Computed values

With DFT-r2SCAN, we obtain for FeIr6Ga5 in Immm a mean atoms-in-molecules (AIM) charge on Fe of 0.88 e, a mean atoms-in-molecules (AIM) charge on Ir of -0.88 e and a mean atoms-in-molecules (AIM) charge on Ga of 0.89 e.
With DFT-r2SCAN, we obtain for Ag$_{3}$Sc$_{5}$ in P6$_{3}$/mcm, no. 193 a mean atoms-in-molecules (AIM) charge on Sc of 1.26 e and a mean atoms-in-molecules (AIM) charge on Ag of -2.10 e.
Calculations on Au2In2Ga in P21/m with DFT-r2SCAN yield a mean atoms-in-molecules (AIM) charge on Au of -0.89 e, a mean atoms-in-molecules (AIM) charge on In of 0.65 e and a mean atoms-in-molecules (AIM) charge on Ga of 0.48 e.
With DFT-r2SCAN, we obtain for AgCoSn$_{4}$ in C2/c, no. 15 a mean atoms-in-molecules (AIM) charge on Co of -0.44 e, a mean atoms-in-molecules (AIM) charge on Ag of -0.25 e and a mean atoms-in-molecules (AIM) charge on Sn of 0.17 e.
Calculations on ordered In$_{0.5}$Al$_{0.5}$F$_{3}$ in R$\bar{3}$, no. 148 with DFT-r2SCAN yield a mean atoms-in-molecules (AIM) charge on In of 2.27 e, a mean atoms-in-molecules (AIM) charge on Al of 2.65 e and a mean atoms-in-molecules (AIM) charge on F of -0.82 e.
Calculations on KPPbS$_{4}$ in Pnma, no. 62 with r2SCAN+rVV10 yield a mean atoms-in-molecules (AIM) charge on K of 0.85 e, a mean atoms-in-molecules (AIM) charge on Pb of 1.16 e, a mean atoms-in-molecules (AIM) charge on P of 1.62 e and a mean atoms-in-molecules (AIM) charge on S of -0.91 e.
With r2SCAN+rVV10, we obtain for Cs$_{6}$I$_{8}$Sr in R$\bar{3}$, no. 148 a mean atoms-in-molecules (AIM) charge on Cs of 0.82 e, a mean atoms-in-molecules (AIM) charge on Sr of 1.54 e and a mean atoms-in-molecules (AIM) charge on I of -0.80 e.
With r2SCAN+rVV10, we obtain for Br$_{6}$NdRbSn in P312, no. 149 a mean atoms-in-molecules (AIM) charge on Rb of 0.86 e, a mean atoms-in-molecules (AIM) charge on Nd of 2.05 e, a mean atoms-in-molecules (AIM) charge on Sn of 1.22 e and a mean atoms-in-molecules (AIM) charge on Br of -0.69 e.
Calculations on Br$_{3}$Cl$_{4}$CsMo$_{3}$ in P$\bar{3}$1c, no. 163 with r2SCAN+U+rVV10 yield a mean atoms-in-molecules (AIM) charge on Cs of 0.87 e, a mean atoms-in-molecules (AIM) charge on Mo of 1.09 e, a mean atoms-in-molecules (AIM) charge on Br of -0.62 e and a mean atoms-in-molecules (AIM) charge on Cl of -0.57 e.
Calculations on Ir$_{4}$La$_{2}$MnP$_{3}$ in P$\bar{4}$m2, no. 115 with DFT-r2SCAN yield a mean atoms-in-molecules (AIM) charge on La of 1.59 e, a mean atoms-in-molecules (AIM) charge on Mn of 0.73 e, a mean atoms-in-molecules (AIM) charge on Ir of -0.75 e and a mean atoms-in-molecules (AIM) charge on P of -0.30 e.
With DFT-r2SCAN, we obtain for AlBaMg$_{2}$ in Cmcm, no. 63 a mean atoms-in-molecules (AIM) charge on Ba of 1.09 e, a mean atoms-in-molecules (AIM) charge on Mg of 0.87 e and a mean atoms-in-molecules (AIM) charge on Al of -2.83 e.
Calculations on C30H30Dy2N2O16 in P-1 with r2SCAN+rVV10 yield a mean atoms-in-molecules (AIM) charge on N of -1.31 e, a mean atoms-in-molecules (AIM) charge on H of 0.15 e, a mean atoms-in-molecules (AIM) charge on Dy of 2.30 e, a mean atoms-in-molecules (AIM) charge on C of 0.46 e and a mean atoms-in-molecules (AIM) charge on O of -1.27 e.
With DFT-r2SCAN, we obtain for LaNi$_{2}$ScSi$_{4}$ in Amm2, no. 38 a mean atoms-in-molecules (AIM) charge on La of 1.43 e, a mean atoms-in-molecules (AIM) charge on Sc of 1.62 e, a mean atoms-in-molecules (AIM) charge on Ni of -0.95 e and a mean atoms-in-molecules (AIM) charge on Si of -0.28 e.
With DFT-r2SCAN, we obtain for C$_{2}$Ge$_{2}$TaTi$_{3}$ in P3m1, no. 156 a mean atoms-in-molecules (AIM) charge on Ti of 1.53 e, a mean atoms-in-molecules (AIM) charge on Ta of 1.43 e, a mean atoms-in-molecules (AIM) charge on Ge of -0.99 e and a mean atoms-in-molecules (AIM) charge on C of -2.03 e.
With DFT-r2SCAN, we obtain for LaNi$_{2}$P$_{2}$Zr in P$\bar{3}$m1, no. 164 a mean atoms-in-molecules (AIM) charge on La of 1.48 e, a mean atoms-in-molecules (AIM) charge on Zr of 1.76 e, a mean atoms-in-molecules (AIM) charge on Ni of -0.45 e and a mean atoms-in-molecules (AIM) charge on P of -1.17 e.
Calculations on C$_{14}$H$_{16}$BrNO$_{4}$ in P2$_{1}$, no. 4 with r2SCAN+rVV10 yield a mean atoms-in-molecules (AIM) charge on C of 0.35 e, a mean atoms-in-molecules (AIM) charge on H of 0.08 e, a mean atoms-in-molecules (AIM) charge on O of -1.20 e, a mean atoms-in-molecules (AIM) charge on N of -1.37 e and a mean atoms-in-molecules (AIM) charge on Br of -0.09 e.
Calculations on Y3RhPd2InSn2 in Amm2 with DFT-r2SCAN yield a mean atoms-in-molecules (AIM) charge on Y of 1.69 e, a mean atoms-in-molecules (AIM) charge on Rh of -1.22 e, a mean atoms-in-molecules (AIM) charge on Pd of -1.49 e, a mean atoms-in-molecules (AIM) charge on In of -0.25 e and a mean atoms-in-molecules (AIM) charge on Sn of -0.31 e.
Calculations on Cs2KMn3F12 in C2/c with r2SCAN+U yield a mean atoms-in-molecules (AIM) charge on Cs of 0.95 e, a mean atoms-in-molecules (AIM) charge on K of 0.91 e, a mean atoms-in-molecules (AIM) charge on Mn of 2.04 e and a mean atoms-in-molecules (AIM) charge on F of -0.74 e.
With DFT-r2SCAN, we obtain for LaPdAg2 in Cmcm a mean atoms-in-molecules (AIM) charge on La of 1.56 e, a mean atoms-in-molecules (AIM) charge on Pd of -0.70 e and a mean atoms-in-molecules (AIM) charge on Ag of -0.43 e.
With DFT-r2SCAN, we obtain for NbRh in Pmma, no. 51 a mean atoms-in-molecules (AIM) charge on Nb of 1.04 e and a mean atoms-in-molecules (AIM) charge on Rh of -1.04 e.
Calculations on AgAu$_{12}$Pd$_{5}$ in C2/m, no. 12 with DFT-r2SCAN yield a mean atoms-in-molecules (AIM) charge on Pd of 0.07 e, a mean atoms-in-molecules (AIM) charge on Ag of 0.30 e and a mean atoms-in-molecules (AIM) charge on Au of -0.05 e.
With DFT-r2SCAN, we obtain for Pd4GeSe8 in R-3m a mean atoms-in-molecules (AIM) charge on Pd of 0.31 e, a mean atoms-in-molecules (AIM) charge on Ge of 0.77 e and a mean atoms-in-molecules (AIM) charge on Se of -0.25 e.
With DFT-r2SCAN, we obtain for LiAgZnF4 in Imma a mean atoms-in-molecules (AIM) charge on Li of 0.92 e, a mean atoms-in-molecules (AIM) charge on Ag of 0.74 e, a mean atoms-in-molecules (AIM) charge on Zn of 1.50 e and a mean atoms-in-molecules (AIM) charge on F of -0.79 e.
With r2SCAN+rVV10, we obtain for BaK$_{2}$Te$_{4}$Th in P2/m, no. 10 a mean atoms-in-molecules (AIM) charge on K of 0.80 e, a mean atoms-in-molecules (AIM) charge on Ba of 1.39 e, a mean atoms-in-molecules (AIM) charge on Th of 2.08 e and a mean atoms-in-molecules (AIM) charge on Te of -1.27 e.